Computed values

## InAlPAs (space group P-4m2, no. 115)
SCAN results
remark: doubtful: it includes the strain energy of another functional's geometry
formation energy: -0.48 eV/atom

## GeBi2Te4 (space group R-3m)
rVV10 results
formation energy: -0.19 eV/atom
experiment: formation enthalpy = -149.8 kJ/mol (298 K, EMF)

## TaZrCGe (space group P-6m2, no. 187)
MACE-MPA-0 (machine-learned potential) results
formation energy: -0.68 eV/atom

## Ge₃Si₅ (space group R3m, no. 160)
MACE-MPA-0 (machine-learned potential) results
formation energy: 0.02 eV/atom

## Zn₅CdTe₆ (space group P31m, no. 157)
DFT (PBEsol) results
formation energy: -0.39 eV/atom

## Ba₂IrNiO₆ (space group Fm-3m, no. 225)
r2SCAN meta-GGA results
formation energy: -1.92 eV/atom

## Ti₄Cr (space group I4/m, no. 87)
r2SCAN meta-GGA results
formation energy: 0.08 eV/atom

## CaSe2 (space group C2/c)
DFT-LDA results
formation energy: -1.32 eV/atom

## BaCa₃BiTe₂Br (space group Immm, no. 71)
r2SCAN meta-GGA results
formation energy: -1.75 eV/atom

## NaPt₂Se₃ (space group R-3m, no. 166)
DFT-LDA results
formation energy: -0.54 eV/atom

## HfRuIrAl (space group F-43m, no. 216)
RPA@r2SCAN results
formation energy: -1.00 eV/atom

## In₅AlP₆ (space group R3, no. 146)
DFT (PBEsol) results
remark: doubtful: two programs disagree under PBEsol
formation energy: -0.26 eV/atom

## IrRh₂Pt (space group I-4m2, no. 119)
HSE06 hybrid DFT results
formation energy: 0.01 eV/atom

## CoCuSn₂ (space group P-3m1, no. 164)
r2SCAN+rVV10 results
formation energy: 0.04 eV/atom

## LiNbRhGa (space group F-43m)
RPA@r2SCAN results
formation energy: -0.55 eV/atom

## CaMg₂La (space group Fm-3m, no. 225)
DFT-LDA results
formation energy: -0.10 eV/atom

## Rb₂Ga₂SeTe₃ (space group C2, no. 5)
r2SCAN+D3(BJ)+SOC results
formation energy: -0.87 eV/atom

## Au2SnSb2 (space group R-3m)
DFT (PBEsol) results
formation energy: -0.09 eV/atom

## CrCu₅ (space group Cmmm, no. 65)
r2SCAN+rVV10 results
remark: not the ground state
formation energy: 0.11 eV/atom

## Fe₆Ni₃Si₂Ge (space group Imm2, no. 44)
r2SCAN meta-GGA results
formation energy: -0.24 eV/atom

## CaGeO (space group P4/nmm, no. 129)
HSE06 hybrid DFT results
remark: doubtful: it includes the strain energy of another functional's geometry
formation energy: -1.60 eV/atom

## CaAgCu₄ (space group F-43m, no. 216)
MS2 results
remark: doubtful: it includes the strain energy of another functional's geometry
formation energy: -0.08 eV/atom

## Cs₂K₂ZnP₂ (space group R-3m, no. 166)
r2SCAN meta-GGA results
formation energy: -0.50 eV/atom

## CaLaAgCu (space group F-43m)
DFT (PBEsol) results
formation energy: -0.17 eV/atom